First-principles data

TiRhCu (I4mm), (110) surface plane, thickness t = 6.7 Å by HSE03 (remark: doubtful: it includes the strain energy of another functional's geometry) -> surface energy 1.93 J/m²
disodium cyanamide (C2/m), (010) surface plane, thickness t = 9.9 Å by HSE06 hybrid DFT -> surface energy 0.29 J/m²